First-principles data

* F-43m ZnTe(100) on P63mc AlN(10-10): r²SCAN+rVV10 with HSE06 band edges hole barrier from ZnTe into AlN 2.12 eV, electron barrier from AlN into ZnTe -1.49 eV
* BeSe(111)A/SrTa₂O₆(101) heterointerface: r²SCAN+rVV10 with HSE06 band edges hole barrier from BeSe into SrTa₂O₆ 2.28 eV, electron barrier from SrTa₂O₆ into BeSe 0.813 eV
* Cmcm AgCuS(110) on Pm-3m LaAlO3(110), fit 2: r²SCAN+rVV10 with HSE06 band edges hole barrier from AgCuS into LaAlO₃ 3.22 eV, electron barrier from LaAlO₃ into AgCuS -0.523 eV
* R-3m Al4C3(0001) on P-3m1 CaI2(0001): r²SCAN+rVV10 with HSE06 band edges hole barrier from Al₄C₃ into CaI₂ 2.05 eV, electron barrier from CaI₂ into Al₄C₃ -0.0839 eV
* SrN₆(001)/MgO(100) heterointerface: r²SCAN+rVV10 with HSE06 band edges hole barrier from SrN₆ into MgO -0.494 eV, electron barrier from MgO into SrN₆ -2.27 eV
* Tl₂O(0001)/Si(111) heterointerface: r²SCAN+rVV10 with HSE06 band edges hole barrier from Tl₂O into Si -0.257 eV, electron barrier from Si into Tl₂O -0.410 eV
* SiO₂(101) [P4₁2₁2]/cubic HfO₂(111) heterointerface, fit 2: r²SCAN+rVV10 with HSE06 band edges hole barrier from SiO₂ into HfO₂ -0.186 eV, electron barrier from HfO₂ into SiO₂ 1.94 eV
* LiOH(001)/rhombohedral Al₂O₃(01-12) heterointerface: r²SCAN+rVV10 with HSE06 band edges hole barrier from LiOH into Al₂O₃ -1.15 eV, electron barrier from Al₂O₃ into LiOH -3.16 eV
* Te₂SO₇(010)/RbSmSe₂(10-14) heterointerface: r²SCAN+rVV10 with HSE06 band edges (remark: 4f levels left out) hole barrier from Te₂SO₇ into RbSmSe₂ -4.28 eV, electron barrier from RbSmSe₂ into Te₂SO₇ -1.97 eV
* Li₂O(111)/CaCd₂Sb₂(0001) heterointerface: r²SCAN+rVV10 with HSE06 band edges hole barrier from Li₂O into CaCd₂Sb₂ -2.21 eV, electron barrier from CaCd₂Sb₂ into Li₂O 3.88 eV
* Ca₂SnO₄(010)/Si(111) heterointerface: r²SCAN+rVV10 with HSE06 band edges hole barrier from Ca₂SnO₄ into Si -2.63 eV, electron barrier from Si into Ca₂SnO₄ 0.725 eV
* BaZnO₂(01-12)/CuGaSe₂(101) heterointerface: r²SCAN+rVV10 with HSE06 band edges hole barrier from BaZnO₂ into CuGaSe₂ -2.12 eV, electron barrier from CuGaSe₂ into BaZnO₂ 0.495 eV
* Ge(111)/rhombohedral Al₂O₃(0001) heterointerface: r²SCAN+rVV10 with HSE06 band edges hole barrier from Ge into Al₂O₃ 3.88 eV, electron barrier from Al₂O₃ into Ge -3.64 eV; vs expt.: the interface of Ge with Al2O3: conduction band offset 2.1 eV (Al2O3's edge is the higher, film, ALD oxide, threshold extrapolated to zero field, Ge gap subtracted, internal photoemission)
* Fm-3m K2O(110) on P-4m2 AlGaAs2(100) [zincblende (110)], fit 3: r²SCAN+rVV10 with HSE06 band edges hole barrier from K₂O into AlGaAs₂ -0.963 eV, electron barrier from AlGaAs₂ into K₂O 0.502 eV
* Ge(110)/MgTe₂(110) heterointerface: r²SCAN+rVV10 with HSE06 band edges hole barrier from Ge into MgTe₂ 1.35 eV, electron barrier from MgTe₂ into Ge 0.277 eV
* I-4 ZnGa2Se4(100) on I-4 Cu2ZnSnS4(100): r²SCAN+rVV10 with HSE06 band edges hole barrier from ZnGa₂Se₄ into Cu₂ZnSnS₄ -0.371 eV, electron barrier from Cu₂ZnSnS₄ into ZnGa₂Se₄ 0.728 eV